Simulation summary

HSE06 on r²SCAN geometries run on amorphous phase of InGaZnO₄ (3 K/ps quench), O atom (bonded to 1 Ga and 2 Zn at 1.86 to 1.98 Å), defect-free, melt-quenched sample 7 (remark: such values missed their lab check; a learned potential made the glass) finished: NQCC C_Q for ¹⁷O = 4.66 MHz